Simulation summary

With PBEsol, we obtain for a single Cu adatom on Ru(0001) with 0.25 ML Bi substituted into the top layer (remark: the same calculation in r2SCAN+rVV10 missed its lab check on metal adatoms; the clean slab's structure differs between functionals; the added element's arrangement is assumed) an adatom adsorption energy, E_ads = E(slab+atom) − E(slab) − E(atom) of -3.311 eV.

With PBEsol, we obtain for an isolated Co adatom on one W layer pseudomorphic with Mo(110) (remark: the same calculation in r2SCAN+rVV10 missed its lab check on metal adatoms; functionals disagree on its spin; the added element's arrangement is assumed) an adatom adsorption energy, E_ads = E(slab+atom) − E(slab) − E(atom) of -5.531 eV.

Calculations on one Zn adatom on pristine θ-TaN(0001) with Ta termination with rev-vdW-DF2 (remark: the same calculation in r2SCAN+rVV10 missed its lab check on metal adatoms) yield an adatom adsorption energy, E_ads = E(slab+atom) − E(slab) − E(atom) of -1.710 eV.

With PBEsol, we obtain for Ir adatom (single) on Ir(111), top layer Ir_3Zn in composition (remark: the same calculation in r2SCAN+rVV10 missed its lab check on metal adatoms; the added element's arrangement is assumed) an adatom adsorption energy, E_ads = E(slab+atom) − E(slab) − E(atom) of -6.635 eV.

With PBEsol, we obtain for a single W atom adsorbed on a pseudomorphic Nb single layer on W(110) (remark: the same calculation in r2SCAN+rVV10 missed its lab check on metal adatoms; functionals disagree on its spin; the added element's arrangement is assumed) an adatom adsorption energy, E_ads = E(slab+atom) − E(slab) − E(atom) of -6.320 eV.

Calculations on a single Ta atom adsorbed on Cu(100) with RPBE (remark: the same calculation in r2SCAN+rVV10 missed its lab check on metal adatoms; functionals disagree on its spin) yield an adatom adsorption energy, E_ads = E(slab+atom) − E(slab) − E(atom) of -3.815 eV.

Calculations on a single Rh adatom on Rh(111) with Zr in a quarter of its top layer with r2SCAN+rVV10 (remark: this method missed its lab check on metal adatoms; the program warned about an electronic state; the slab's magnetism may be an artefact; the added element's arrangement is assumed) yield an adatom adsorption energy, E_ads = E(slab+atom) − E(slab) − E(atom) of -4.673 eV.

Calculations on a single Ru adatom on two layers of pseudomorphic Nb on Ta(110) with RPBE (remark: the same calculation in r2SCAN+rVV10 missed its lab check on metal adatoms; the added element's arrangement is assumed) yield an adatom adsorption energy, E_ads = E(slab+atom) − E(slab) − E(atom) of -5.786 eV.